Calculations on LiCuCl2 [#166] with DFT-PBE yield an orientationally averaged effective hole mass (harmonic average) of 2.035 m0.

With PBE+D3(BJ), we obtain for Ga4TeSe3 [P3m1] (-0.5% biaxial strain in the (0001) plane) an orientationally averaged effective hole mass (harmonic average) of 0.171 m0, a strain energy of 0.478 meV per atom and an average in-plane normal stress (+ tensile, − compressive) of -0.505 GPa.

With DFT-PBE, we obtain for Li8SnO6 [#148] (remark: doubtful) an orientationally averaged effective hole mass (harmonic average) of 1.981 m0.

Calculations on ordered In0.625Ga0.375Se [#5] with DFT-PBE yield an orientationally averaged effective hole mass (harmonic average) of 0.270 m0.

Calculations on ordered PbS0.2Te0.8 [#139] (-1% biaxial strain in the (001) plane) with DFT (r2SCAN) yield an orientationally averaged effective hole mass (harmonic average) of 0.113 m0.

Calculations on Al4Sb3Bi [#8] (on the lattice of Ga4Sb3Bi) with DFT-PBEsol yield an orientationally averaged effective hole mass (harmonic average) of 0.169 m0.

Calculations on Li5PS4Cl2 [Amm2] (-1% biaxial strain in the (001) plane) with DFT (r2SCAN) yield an orientationally averaged effective hole mass (harmonic average) of 1.371 m0, a strain energy of 0.967 meV per atom and an average in-plane normal stress (+ tensile, − compressive) of -0.740 GPa.

With DFT-PBE, we obtain for ordered W0.5Mo0.5SSe [#156] (at 0.5 GPa) an orientationally averaged effective hole mass (harmonic average) of 0.782 m0.

With DFT-PBEsol, we obtain for rhombohedral double perovskite Ba2BiTaO6 (+1% biaxial strain in the (0001) plane) (remark: doubtful) an orientationally averaged effective hole mass (harmonic average) of 0.412 m0.

With LAK, we obtain for a sheet of InAlO3 (on the lattice of GaAlO3) (remark: doubtful) an orientationally averaged effective hole mass (harmonic average) of 6.191 m0.

With DFT-PBEsol, we obtain for Mg2HgSeTe2 [#119] an orientationally averaged effective hole mass (harmonic average) of 0.227 m0, an arithmetic mean of the Voigt and Reuss shear moduli of 13.28 GPa, an aggregate Young's modulus Y (VRH) of 35.96 GPa, a second-order elastic constant C11 of 65.58 GPa and a second-order elastic constant C12 of 27.51 GPa.

With DFT-PBE, we obtain for AlTaO4 [#12] (-1.5% uniaxial strain along [010]) an orientationally averaged effective hole mass (harmonic average) of 2.829 m0, a strain energy of 2.533 meV per atom and a uniaxial tensile stress (negative in compression) of -4.277 GPa.

Calculations on a sheet of Sb2Se3 (+4% biaxial strain in its plane) with DFT-PBEsol (remark: doubtful) yield an orientationally averaged effective hole mass (harmonic average) of 0.618 m0.

With optB88-vdW, we obtain for MgVAsO6 [#8] (at 4.5 GPa) an orientationally averaged effective hole mass (harmonic average) of 1.956 m0.

Calculations on ScAlO3 [#8] (-2.4% uniaxial strain along [100], other dimensions held) with DFT (LDA) (remark: doubtful: the differences between the cells may be largely numerical noise or rounding) yield an orientationally averaged effective hole mass (harmonic average) of 1.555 m0.

Calculations on ordered LiCl0.75Br0.25 [#12] (+2.4% biaxial strain in the (010) plane) with DFT-PBEsol (remark: doubtful) yield an orientationally averaged effective hole mass (harmonic average) of 0.961 m0.

Calculations on La2LuAlO6 [#123] with DFT-PBEsol (remark: doubtful) yield an orientationally averaged effective hole mass (harmonic average) of 0.814 m0.

Calculations on monoclinic HfO2 [#14] (at 6 GPa) with DFT-PBEsol (remark: doubtful) yield an orientationally averaged effective hole mass (harmonic average) of 2.068 m0.

Calculations on a sheet of ordered Sb2Se1.5Te1.5 with DFT (r2SCAN) (remark: doubtful) yield an orientationally averaged effective hole mass (harmonic average) of 1.012 m0.

With LAK, we obtain for Sc3InGa2N6 [#15] (remark: doubtful) an orientationally averaged effective hole mass (harmonic average) of 0.734 m0.

Calculations on RbTlBi2O4 [#5] (-2% uniaxial strain along [100]) with DFT-PBE (remark: doubtful) yield an orientationally averaged effective hole mass (harmonic average) of 2.134 m0.

With PBE+D3(BJ), we obtain for MgZnS10 [C2/m] (on the lattice of MgCdS10) (remark: doubtful) an orientationally averaged effective hole mass (harmonic average) of 0.617 m0.

With GLLB-SC, we obtain for ordered LiTa0.5Nb0.5O3 [#146] (-1% biaxial strain in the (0001) plane) an orientationally averaged effective hole mass (harmonic average) of 2.236 m0.

Calculations on InAlN2 [Cm] (-0.8% biaxial strain in the (001) plane) with DFT-PBEsol yield an orientationally averaged effective hole mass (harmonic average) of 0.469 m0, a strain energy of 1.412 meV per atom and an average in-plane normal stress (+ tensile, − compressive) of -2.230 GPa.